Relaxed structures from a DFT study of Ta on Si's site at the Frank partial of interstitial type in Si (Fd-3m)

They can include metastable forms and reference structures, such as a clean host or a free molecule. Learned potentials proposed many of the starting structures, and made any amorphous part.

The defect in the dipole's cell (Si623Ta, net moment 1 μB), relaxed in r2SCAN:
624
Lattice="20.0514 -20.3168 -0.0005 20.2121 20.3168 -0.0013 0 0 15.3992" pbc="T T T"
Si 25.364 -12.382 0.022
Si 18.642 -9.777 0.021
Si 14.112 -9.182 0.007
Si 20.891 -9.018 0.04
Si 14.13 -6.786 0.044
Si 25.553 6.783 0.038
Si 18.789 9.032 0.036
Si 25.573 9.175 0.001
Si 21.04 9.773 0.017
Si 14.331 12.424 0.015
Si 25.38 -10.036 0.057
Si 27.665 -9.495 0.099
Si 27.669 -7.107 0.112
Si 20.917 -6.664 0.077
Si 29.935 -6.509 0.121
Si 23.197 -5.97 0.096
Si 16.363 -5.908 0.068
Si 23.241 -3.592 0.133
Si 16.377 -3.525 0.117
Si 11.797 -2.819 0.121
Si 18.654 -2.741 0.126
Si 21.026 2.752 0.123
Si 27.882 2.826 0.117
Si 23.304 3.53 0.111
Si 16.445 3.61 0.137
Si 23.318 5.911 0.063
Si 16.488 5.988 0.097
Si 9.777 6.571 0.131
Si 18.765 6.679 0.076
Si 12.04 7.157 0.116
Si 12.036 9.543 0.097
Si 14.319 10.077 0.055
Si 29.967 -4.1 0.157
Si 25.529 -2.879 0.156
Si 18.704 -0.367 0.188
Si 20.979 0.378 0.184
Si 14.161 2.898 0.166
Si 9.759 4.172 0.177
Si 25.525 -0.458 0.262
Si 14.172 0.473 0.278
Si 11.914 -0.297 0.425
Si 27.792 0.317 0.398
Si 8.309 -1.346 1.478
Si 31.416 1.379 1.451
Si 6.021 -1.14 1.605
Si 35.852 -1.924 1.749
Si 33.729 -1.12 1.671
Si 5.964 1.123 1.662
Si 3.855 1.955 1.746
Si 22.097 18.346 1.741
Si 19.818 -19.152 1.792
Si 17.564 -15.996 1.844
Si 6.387 -4.775 1.843
Si 8.506 -3.645 1.842
Si 33.682 1.135 1.752
Si 37.903 1.988 1.81
Si 33.307 4.743 1.823
Si 22.133 16.005 1.838
Si 19.95 19.154 1.76
Si 24.124 -16.061 1.876
Si 19.759 -15.204 1.861
Si 13.088 -13.243 1.869
Si 26.445 -13.247 1.946
Si 19.759 -12.875 1.904
Si 15.263 -12.25 1.892
Si 21.992 -12.143 1.923
Si 15.27 -9.891 1.928
Si 10.805 -9.594 1.892
Si 17.497 -9.029 1.948
Si 10.854 -7.212 1.888
Si 33.328 -4.687 1.873
Si 35.628 -4.224 1.876
Si 31.181 3.652 1.858
Si 6.367 4.743 1.901
Si 28.83 7.201 1.886
Si 22.187 9.032 1.945
Si 28.88 9.58 1.89
Si 24.417 9.885 1.924
Si 17.693 12.183 1.906
Si 24.427 12.242 1.888
Si 19.936 12.885 1.899
Si 26.612 13.215 1.867
Si 13.248 13.297 1.932
Si 19.937 15.213 1.859
Si 28.741 -10.426 2.026
Si 22.01 -9.808 1.962
Si 24.286 -9.177 1.984
Si 31.001 -7.469 2.03
Si 24.307 -6.814 2.017
Si 17.514 -6.665 1.988
Si 26.587 -6.19 2.04
Si 12.974 -6.044 1.972
Si 19.776 -5.886 2.005
Si 12.964 -3.604 2.036
Si 19.807 -3.521 2.046
Si 15.223 -2.741 2.049
Si 24.455 2.748 2.044
Si 19.874 3.534 2.044
Si 26.713 3.608 2.03
Si 19.906 5.899 2.004
Si 26.706 6.043 1.968
Si 13.104 6.217 2.044
Si 22.169 6.67 1.984
Si 15.383 6.839 2.018
Si 8.696 7.509 2.04
Si 15.403 9.205 1.981
Si 17.675 9.842 1.953
Si 10.955 10.464 2.025
Si 26.624 -3.784 2.072
Si 28.903 -3.134 2.118
Si 22.095 -2.787 2.061
Si 22.12 -0.41 2.115
Si 17.564 0.423 2.12
Si 17.587 2.802 2.065
Si 10.792 3.16 2.137
Si 13.068 3.807 2.082
Si 15.3 -0.343 2.175
Si 24.388 0.352 2.161
Si 28.813 -0.699 2.4
Si 10.879 0.718 2.426
Si 8.832 -0.074 3.34
Si 30.866 0.088 3.3
Si 5.046 -1.933 3.553
Si 32.523 -1.589 3.585
Si 7.162 1.594 3.584
Si 34.691 1.948 3.633
Si 20.811 -18.344 3.716
Si 2.893 -1.163 3.657
Si 36.853 -1.146 3.678
Si 2.888 1.15 3.686
Si 36.838 1.163 3.68
Si 18.939 18.352 3.691
Si 20.837 -16.002 3.783
Si 23.052 -15.261 3.802
Si 16.468 -15.232 3.775
Si 16.432 -12.913 3.816
Si 23.081 -12.948 3.846
Si 18.644 -12.103 3.832
Si 11.954 -10.255 3.816
Si 9.708 -6.558 3.807
Si 5.186 -4.223 3.759
Si 9.729 -4.165 3.791
Si 32.239 -3.873 3.814
Si 7.448 3.881 3.822
Si 29.951 4.163 3.798
Si 34.51 4.232 3.76
Si 29.978 6.55 3.803
Si 32.121 7.695 3.795
Si 27.736 10.24 3.817
Si 21.046 12.112 3.827
Si 27.782 12.604 3.797
Si 23.26 12.918 3.809
Si 16.611 12.97 3.84
Si 23.228 15.239 3.769
Si 16.643 15.282 3.8
Si 18.862 16.012 3.779
Si 25.359 -12.389 3.872
Si 25.371 -10.046 3.907
Si 18.647 -9.763 3.871
Si 27.654 -9.513 3.948
Si 14.112 -9.18 3.855
Si 20.895 -9.012 3.89
Si 14.13 -6.786 3.893
Si 20.918 -6.661 3.927
Si 23.197 -5.97 3.945
Si 16.363 -5.907 3.917
Si 23.317 5.912 3.914
Si 16.487 5.99 3.948
Si 18.764 6.682 3.924
Si 25.552 6.786 3.89
Si 18.787 9.035 3.883
Si 25.572 9.177 3.853
Si 12.034 9.538 3.946
Si 21.04 9.773 3.867
Si 14.316 10.076 3.902
Si 14.329 12.422 3.86
Si 27.649 -7.131 3.962
Si 29.911 -6.548 3.97
Si 29.927 -4.153 4.01
Si 23.238 -3.593 3.982
Si 16.377 -3.525 3.967
Si 25.524 -2.884 4.006
Si 11.798 -2.821 3.972
Si 18.654 -2.741 3.975
Si 18.703 -0.367 4.036
Si 20.976 0.379 4.032
Si 21.024 2.753 3.974
Si 27.881 2.825 3.963
Si 14.161 2.898 4.016
Si 23.301 3.532 3.962
Si 16.445 3.611 3.987
Si 9.759 4.17 4.027
Si 9.776 6.569 3.98
Si 12.039 7.154 3.966
Si 25.51 -0.462 4.114
Si 14.173 0.473 4.128
Si 27.769 0.308 4.248
Si 11.915 -0.299 4.275
Si 8.31 -1.348 5.329
Si 31.391 1.355 5.291
Si 6.022 -1.141 5.457
Si 33.728 -1.12 5.518
Si 5.975 1.122 5.523
Si 33.674 1.14 5.479
Si 19.77 -19.15 5.618
Si 35.841 -1.943 5.597
Si 3.869 1.955 5.613
Si 37.838 1.979 5.607
Si 22.097 18.347 5.591
Si 19.95 19.156 5.612
Si 24.121 -16.061 5.725
Si 17.564 -15.998 5.696
Si 19.759 -15.207 5.712
Si 13.076 -13.217 5.724
Si 15.26 -12.241 5.743
Si 10.811 -9.601 5.747
Si 10.857 -7.218 5.742
Si 6.387 -4.776 5.695
Si 33.323 -4.727 5.745
Si 35.62 -4.242 5.721
Si 8.507 -3.646 5.693
Si 31.184 3.643 5.691
Si 33.301 4.778 5.691
Si 28.832 7.205 5.738
Si 28.881 9.581 5.742
Si 24.426 12.244 5.739
Si 19.936 12.886 5.749
Si 26.612 13.215 5.719
Si 19.938 15.216 5.708
Si 22.134 16.006 5.689
Si 26.443 -13.25 5.796
Si 19.755 -12.876 5.753
Si 21.988 -12.146 5.773
Si 15.269 -9.885 5.779
Si 22.007 -9.811 5.812
Si 24.282 -9.182 5.834
Si 17.497 -9.025 5.799
Si 17.513 -6.663 5.839
Si 12.975 -6.047 5.823
Si 6.365 4.741 5.751
Si 26.708 6.043 5.817
Si 22.167 6.671 5.835
Si 22.186 9.033 5.796
Si 15.401 9.209 5.833
Si 17.678 9.83 5.81
Si 24.415 9.887 5.774
Si 17.699 12.165 5.77
Si 13.247 13.267 5.791
Si 28.737 -10.434 5.877
Si 30.994 -7.485 5.881
Si 24.3 -6.819 5.867
Si 26.579 -6.201 5.89
Si 19.775 -5.886 5.856
Si 26.613 -3.795 5.922
Si 12.965 -3.606 5.887
Si 19.805 -3.521 5.896
Si 22.092 -2.789 5.91
Si 15.224 -2.742 5.9
Si 24.454 2.748 5.893
Si 17.586 2.802 5.915
Si 19.871 3.537 5.894
Si 26.714 3.607 5.877
Si 13.069 3.807 5.932
Si 19.903 5.903 5.855
Si 13.104 6.217 5.895
Si 15.381 6.842 5.869
Si 8.694 7.503 5.891
Si 10.95 10.454 5.875
Si 28.89 -3.151 5.967
Si 22.111 -0.411 5.963
Si 15.3 -0.343 6.025
Si 17.565 0.423 5.97
Si 24.374 0.351 6.009
Si 10.792 3.16 5.987
Si 28.794 -0.714 6.239
Si 10.883 0.718 6.275
Si 30.842 0.074 7.136
Si 8.84 -0.077 7.191
Si 5.043 -1.931 7.403
Si 32.513 -1.591 7.431
Si 7.175 1.593 7.439
Si 34.679 1.949 7.376
Si 2.889 -1.161 7.507
Si 36.844 -1.145 7.519
Si 2.854 1.152 7.529
Si 36.823 1.164 7.51
Si 18.931 18.355 7.539
Si 20.766 -18.347 7.552
Si 20.833 -16.005 7.634
Si 16.463 -15.234 7.625
Si 5.183 -4.221 7.61
Si 9.73 -4.166 7.641
Si 29.953 4.155 7.636
Si 34.506 4.225 7.607
Si 27.782 12.602 7.648
Si 23.225 15.241 7.621
Si 16.641 15.284 7.65
Si 18.86 16.014 7.627
Si 23.049 -15.265 7.653
Si 23.077 -12.952 7.696
Si 16.429 -12.915 7.664
Si 25.356 -12.392 7.722
Si 18.641 -12.106 7.682
Si 11.955 -10.261 7.678
Si 18.645 -9.766 7.721
Si 14.112 -9.183 7.71
Si 20.892 -9.014 7.741
Si 14.13 -6.788 7.746
Si 9.708 -6.559 7.657
Si 32.234 -3.875 7.667
Si 7.449 3.883 7.673
Si 29.979 6.543 7.651
Si 25.552 6.786 7.738
Si 32.123 7.687 7.661
Si 18.787 9.036 7.743
Si 25.572 9.177 7.702
Si 21.039 9.774 7.718
Si 27.736 10.238 7.669
Si 21.045 12.114 7.678
Si 14.328 12.423 7.726
Si 23.259 12.919 7.66
Si 16.609 12.972 7.694
Si 25.368 -10.049 7.758
Si 27.652 -9.517 7.799
Si 27.645 -7.137 7.812
Si 20.915 -6.663 7.778
Si 29.909 -6.554 7.82
Si 23.193 -5.974 7.796
Si 16.363 -5.908 7.769
Si 23.232 -3.598 7.833
Si 16.377 -3.526 7.818
Si 11.799 -2.821 7.822
Si 18.654 -2.742 7.826
Si 21.022 2.753 7.822
Si 27.877 2.82 7.81
Si 23.299 3.531 7.81
Si 16.445 3.611 7.838
Si 23.317 5.911 7.763
Si 16.487 5.99 7.798
Si 9.777 6.57 7.831
Si 18.764 6.682 7.779
Si 12.039 7.155 7.817
Si 12.034 9.539 7.799
Si 14.316 10.077 7.76
Si 29.921 -4.162 7.858
Si 25.517 -2.891 7.856
Si 18.702 -0.368 7.888
Si 20.975 0.379 7.884
Si 14.161 2.898 7.866
Si 9.76 4.172 7.878
Si 25.494 -0.468 7.958
Si 14.174 0.473 7.979
Si 11.916 -0.298 8.126
Si 27.746 0.298 8.082
Si 31.351 1.341 9.113
Si 8.312 -1.348 9.178
Si 33.636 1.14 9.207
Si 6.024 -1.14 9.304
Si 35.835 -1.921 9.446
Si 33.71 -1.115 9.368
Si 5.967 1.122 9.364
Si 3.859 1.955 9.449
Si 22.089 18.35 9.44
Si 19.743 -19.149 9.471
Si 17.556 -16.004 9.545
Si 6.387 -4.775 9.543
Si 8.507 -3.646 9.542
Si 37.803 1.979 9.453
Si 31.171 3.625 9.537
Si 22.128 16.009 9.54
Si 19.94 19.158 9.462
Si 24.123 -16.061 9.574
Si 19.752 -15.211 9.562
Si 13.087 -13.263 9.582
Si 26.444 -13.247 9.646
Si 19.75 -12.882 9.604
Si 15.258 -12.258 9.596
Si 21.984 -12.15 9.624
Si 15.268 -9.897 9.632
Si 10.808 -9.599 9.6
Si 10.856 -7.216 9.594
Si 33.325 -4.687 9.611
Si 35.624 -4.222 9.566
Si 6.367 4.743 9.601
Si 33.302 4.716 9.563
Si 28.832 7.195 9.587
Si 22.187 9.031 9.645
Si 28.881 9.575 9.593
Si 24.416 9.886 9.624
Si 17.692 12.185 9.633
Si 24.427 12.243 9.588
Si 19.934 12.889 9.599
Si 26.612 13.215 9.568
Si 19.932 15.219 9.559
Si 28.74 -10.428 9.729
Si 22.003 -9.816 9.663
Si 24.278 -9.187 9.685
Si 17.495 -9.032 9.65
Si 30.998 -7.473 9.734
Si 24.295 -6.826 9.718
Si 17.512 -6.668 9.69
Si 26.572 -6.209 9.741
Si 12.974 -6.045 9.674
Si 19.773 -5.889 9.707
Si 12.965 -3.605 9.737
Si 19.805 -3.523 9.747
Si 24.451 2.746 9.739
Si 19.874 3.534 9.745
Si 26.707 3.606 9.722
Si 19.905 5.899 9.705
Si 26.706 6.041 9.665
Si 13.104 6.218 9.746
Si 22.169 6.67 9.684
Si 15.383 6.84 9.72
Si 8.695 7.508 9.741
Si 15.403 9.206 9.685
Si 17.674 9.844 9.667
Si 10.953 10.462 9.728
Si 13.245 13.297 9.651
Si 26.601 -3.81 9.772
Si 28.872 -3.172 9.811
Si 22.092 -2.79 9.762
Si 15.224 -2.742 9.75
Si 22.114 -0.412 9.816
Si 17.565 0.423 9.821
Si 17.587 2.801 9.765
Si 10.792 3.161 9.837
Si 13.069 3.807 9.782
Si 15.301 -0.343 9.876
Si 24.378 0.35 9.862
Si 28.748 -0.753 10.052
Si 10.88 0.719 10.125
Si 30.799 -0.013 10.895
Si 8.834 -0.074 11.039
Si 5.045 -1.931 11.249
Si 34.576 1.758 11.194
Si 7.165 1.594 11.284
Si 20.774 -18.346 11.389
Si 32.606 -1.467 11.377
Si 2.891 -1.161 11.352
Si 36.848 -1.15 11.38
Si 2.859 1.152 11.371
Si 36.788 1.152 11.362
Si 18.934 18.351 11.394
Si 20.837 -16.004 11.48
Si 16.447 -15.288 11.49
Si 23.053 -15.261 11.502
Si 16.415 -12.956 11.515
Si 23.082 -12.947 11.545
Si 18.629 -12.126 11.533
Si 11.957 -10.265 11.526
Si 9.706 -6.555 11.506
Si 5.184 -4.221 11.458
Si 9.729 -4.163 11.49
Si 32.283 -3.77 11.541
Si 7.449 3.882 11.522
Si 29.951 4.133 11.482
Si 34.51 4.086 11.463
Si 29.979 6.527 11.502
Si 32.118 7.677 11.498
Si 27.735 10.238 11.517
Si 21.047 12.112 11.525
Si 27.782 12.603 11.497
Si 23.26 12.919 11.508
Si 23.226 15.24 11.468
Si 16.618 15.339 11.525
Si 18.855 16.015 11.481
Si 25.362 -12.384 11.572
Si 25.377 -10.039 11.608
Si 18.638 -9.781 11.572
Si 14.112 -9.184 11.558
Si 20.888 -9.021 11.591
Si 14.13 -6.788 11.596
Si 20.913 -6.668 11.628
Si 23.193 -5.974 11.647
Si 16.363 -5.909 11.618
Si 27.876 2.822 11.649
Si 23.318 5.91 11.613
Si 16.488 5.988 11.648
Si 18.765 6.679 11.627
Si 25.552 6.783 11.588
Si 18.789 9.032 11.589
Si 25.572 9.175 11.551
Si 12.035 9.542 11.65
Si 21.04 9.773 11.566
Si 14.318 10.079 11.607
Si 14.33 12.425 11.571
Si 16.6 13.012 11.557
Si 27.663 -9.499 11.65
Si 27.664 -7.113 11.663
Si 29.93 -6.515 11.67
Si 29.962 -4.107 11.708
Si 23.235 -3.597 11.684
Si 16.377 -3.526 11.668
Si 25.521 -2.886 11.706
Si 11.798 -2.82 11.671
Si 18.653 -2.742 11.676
Si 18.704 -0.368 11.739
Si 20.978 0.378 11.736
Si 21.026 2.751 11.674
Si 14.161 2.898 11.716
Si 23.304 3.53 11.661
Si 16.445 3.61 11.688
Si 9.76 4.172 11.728
Si 9.777 6.571 11.681
Si 12.04 7.157 11.667
Si 25.513 -0.463 11.81
Si 14.173 0.473 11.828
Si 27.778 0.305 11.933
Si 11.915 -0.298 11.975
Si 31.248 1.271 12.818
Si 8.308 -1.346 13.027
Si 6.02 -1.139 13.154
Si 33.739 -0.471 13.215
Si 5.964 1.123 13.213
Si 19.752 -19.147 13.304
Si 35.701 -1.747 13.295
Si 3.856 1.956 13.296
Si 37.808 1.966 13.29
Ta 33.488 2.184 13.339
Si 22.098 18.348 13.287
Si 19.953 19.159 13.306
Si 24.123 -16.06 13.424
Si 17.574 -16.018 13.397
Si 19.764 -15.212 13.412
Si 13.082 -13.219 13.434
Si 15.272 -12.255 13.446
Si 10.805 -9.595 13.443
Si 10.854 -7.213 13.44
Si 6.386 -4.775 13.392
Si 33.327 -4.697 13.444
Si 35.58 -4.091 13.419
Si 8.505 -3.643 13.391
Si 31.124 3.542 13.397
Si 33.298 4.765 13.392
Si 28.832 7.195 13.433
Si 28.881 9.575 13.44
Si 24.427 12.243 13.437
Si 19.936 12.884 13.446
Si 26.611 13.216 13.417
Si 19.938 15.213 13.404
Si 22.132 16.007 13.388
Si 26.446 -13.245 13.496
Si 19.754 -12.882 13.452
Si 21.989 -12.146 13.472
Si 15.268 -9.893 13.48
Si 22.01 -9.81 13.512
Si 24.286 -9.175 13.534
Si 17.496 -9.033 13.499
Si 17.512 -6.668 13.539
Si 12.973 -6.044 13.522
Si 6.367 4.744 13.45
Si 26.708 6.038 13.515
Si 22.169 6.67 13.534
Si 22.187 9.032 13.494
Si 15.403 9.205 13.533
Si 17.676 9.838 13.509
Si 24.416 9.886 13.473
Si 17.695 12.176 13.469
Si 13.251 13.292 13.492
Si 28.743 -10.424 13.578
Si 31.002 -7.463 13.581
Si 24.31 -6.811 13.567
Si 26.592 -6.182 13.59
Si 19.774 -5.888 13.556
Si 26.631 -3.773 13.621
Si 12.964 -3.604 13.586
Si 19.806 -3.523 13.596
Si 22.093 -2.789 13.612
Si 15.223 -2.741 13.599
Si 24.459 2.746 13.593
Si 17.588 2.801 13.615
Si 19.874 3.533 13.595
Si 26.72 3.602 13.574
Si 13.069 3.807 13.632
Si 19.906 5.899 13.554
Si 13.104 6.217 13.595
Si 15.382 6.839 13.569
Si 8.697 7.511 13.59
Si 10.955 10.47 13.576
Si 28.912 -3.114 13.665
Si 22.12 -0.412 13.666
Si 15.3 -0.343 13.725
Si 24.388 0.35 13.712
Si 17.565 0.422 13.671
Si 10.792 3.161 13.687
Si 28.838 -0.671 13.936
Si 10.88 0.719 13.975
Si 30.908 0.146 14.844
Si 8.833 -0.074 14.889
Si 5.043 -1.93 15.101
Si 32.631 -1.463 15.053
Si 7.165 1.594 15.132
Si 20.768 -18.345 15.239
Si 2.889 -1.161 15.204
Si 36.872 -1.169 15.212
Si 2.854 1.153 15.219
Si 18.954 18.334 15.232
Si 20.84 -16.003 15.334
Si 16.445 -15.28 15.309
Si 5.184 -4.221 15.308
Si 9.728 -4.162 15.339
Si 32.28 -3.761 15.334
Si 36.999 1.124 15.275
Si 34.841 1.752 15.335
Si 34.522 4.071 15.326
Si 27.782 12.603 15.345
Si 23.227 15.239 15.318
Si 16.621 15.336 15.322
Si 18.864 16.002 15.326
Si 23.056 -15.261 15.353
Si 16.422 -12.949 15.368
Si 23.084 -12.946 15.394
Si 18.636 -12.122 15.381
Si 11.953 -10.256 15.367
Si 9.705 -6.554 15.354
Si 7.449 3.882 15.372
Si 29.956 4.146 15.355
Si 29.973 6.535 15.351
Si 32.111 7.69 15.361
Si 27.735 10.238 15.365
Si 21.046 12.113 15.376
Si 23.26 12.918 15.358
Si 16.602 13.01 15.376
